| crystal | case | theory | remark | result |
|---|---|---|---|---|
| amorphous HfO2 | Re_Hf defect, ⟨…⟩ over sites | HSE06 hybrid DFT | this method missed its lab check; a learned potential made the glass | ε_vert(+1→+2) − E_VBM 0.82 eV; energy separation from the vertical +1 → +2 level up to the conduction band edge 4.80 eV; ε_vert(+1→0) − E_VBM 4.07 eV; energy separation from the vertical +1 → 0 level up to the conduction band edge 1.55 eV; ε_vert(0→+1) − E_VBM 1.62 eV; energy separation from the vertical 0 → +1 level up to the conduction band edge 3.99 eV |
| amorphous Si2N2O | Cd_Si defect, ⟨…⟩ over sites | HSE06 hybrid DFT | this method missed its lab check in oxides; a learned potential made the glass | ε_vert(-1→-2) − E_VBM 2.61 eV; energy separation from the vertical -1 → -2 level up to the conduction band edge 2.08 eV |
| amorphous InGaZnO4 | Pd on In's site, mean over sites | HSE06 hybrid DFT | this method missed its lab check; a learned potential made the glass; often inside a band | ε_vert(0→+1) − E_VBM -0.04 eV; energy separation from the vertical 0 → +1 level up to the conduction band edge 2.75 eV; ε_vert(0→-1) − E_VBM 3.14 eV; energy separation from the vertical 0 → -1 level up to the conduction band edge -0.45 eV |
| amorphous Al2O3 | Co_i defect, ⟨…⟩ over sites | HSE06 hybrid DFT | this method missed its lab check; a learned potential made the glass | ε_vert(+3→+2) − E_VBM 1.33 eV; energy separation from the vertical +3 → +2 level up to the conduction band edge 4.14 eV; ε_vert(+2→+1) − E_VBM 4.34 eV; energy separation from the vertical +2 → +1 level up to the conduction band edge 1.12 eV; ε_vert(+1→+2) − E_VBM 1.40 eV; energy separation from the vertical +1 → +2 level up to the conduction band edge 4.06 eV |
| amorphous AlN | Y on Al's site, mean over sites | HSE06 hybrid DFT | this method missed its lab check in oxides; a learned potential made the glass; only 2 of 6 sites gave a value | ε_vert(+1→0) − E_VBM 1.57 eV; energy separation from the vertical +1 → 0 level up to the conduction band edge 1.97 eV; ε_vert(0→+1) − E_VBM -0.34 eV; energy separation from the vertical 0 → +1 level up to the conduction band edge 3.87 eV |
| amorphous ZrO2 | Cl_i defect, ⟨…⟩ over sites | HSE06 hybrid DFT | this method missed its lab check; a learned potential made the glass | ε_vert(0→-1) − E_VBM 3.01 eV; energy separation from the vertical 0 → -1 level up to the conduction band edge 2.20 eV |
| amorphous Y2O3 | N_i defect, ⟨…⟩ over sites | HSE06 hybrid DFT | this method missed its lab check; a learned potential made the glass | ε_vert(-1→0) − E_VBM 0.91 eV; energy separation from the vertical -1 → 0 level up to the conduction band edge 4.25 eV; ε_vert(-2→-1) − E_VBM 0.84 eV; energy separation from the vertical -2 → -1 level up to the conduction band edge 4.31 eV; ε_vert(-2→-3) − E_VBM 4.32 eV; energy separation from the vertical -2 → -3 level up to the conduction band edge 0.84 eV |
| amorphous La2O3 | Cd_La defect, ⟨…⟩ over sites | HSE06 hybrid DFT | this method missed its lab check; a learned potential made the glass | ε_vert(0→-1) − E_VBM 2.61 eV; energy separation from the vertical 0 → -1 level up to the conduction band edge 2.14 eV |
| amorphous SiO2 | Pd_Si defect, ⟨…⟩ over sites | HSE06 hybrid DFT | this method missed its lab check; a learned potential made the glass; HSE06 spreads holes too much in silica | ε_vert(+1→0) − E_VBM 1.85 eV; energy separation from the vertical +1 → 0 level up to the conduction band edge 5.64 eV; ε_vert(0→-1) − E_VBM 3.93 eV; energy separation from the vertical 0 → -1 level up to the conduction band edge 3.56 eV; ε_vert(-1→0) − E_VBM 1.81 eV; energy separation from the vertical -1 → 0 level up to the conduction band edge 5.68 eV |
| amorphous SiN1.333 | Cr_Si defect, ⟨…⟩ over sites | HSE06 hybrid DFT | this method missed its lab check in oxides; a learned potential made the glass; only 1 of 6 sites gave a value | ε_vert(0→+1) − E_VBM 0.11 eV; energy separation from the vertical 0 → +1 level up to the conduction band edge 4.33 eV |